Simulation summary

WCo4Al3 (I4/mmm); PBEsol; lowest zone-center optical phonon frequency (negative if imaginary): 166.8 cm-1
As2SSe2 (R-3m), -1.2% uniaxial strain along [11-20]; r2SCAN+D3(BJ) (remark: doubtful); directional harmonic mean hole mass ⟨1/mh*⟩⁻¹: 0.465 mₑ
In₂B₂As₃Sb (Fmm2, orthorhombic); r²SCAN; volume per atom: 21.7 Å3/atom
Nb₂Ru₃IrCo₂ (Pmm2, orthorhombic), pressure: 5 GPa; PET-OMAD-S (machine-learned potential); volume per atom: 13.2 Å3/atom
NbWPt₆ (P4/mmm, tetragonal); MVS; density of states within about 0.2 eV of the Fermi energy: 1.428 states/eV per atom
Co₂NiIrAl₄ (Pmm2, orthorhombic); HISS; density of states within about 0.2 eV of the Fermi energy: 0.182 states/eV per atom; spin polarization around the Fermi energy: -3.29 %; largest local spin magnetic moment μ_spin: 1.419 μB
C₁₈H₁₀Cl₂O₂S₂ (P1̄, triclinic); rVV10 (remark: without LO-TO splitting); highest phonon wavenumber at q = 0 (without LO–TO splitting): 3130 cm-1
Co₂Pt₅Ni₃ (C2/m, monoclinic), (001) biaxial strain, ε = +1.6%; PBEsol+DMFT; largest screened d-shell local moment in the paramagnetic phase: 1.443 μB; instantaneous d-shell moment (maximum over sites): 1.858 μB; ratio of the quasiparticle effective mass to the band mass: 2.401